Calculated properties

In₄PN₃ (space group P4̄3m, cubic); DFT-LDA (remark: doubtful: it includes the strain energy of another functional's geometry); formation energy referenced to the F4̄3m phases of InP and InN 129.8 meV atom⁻¹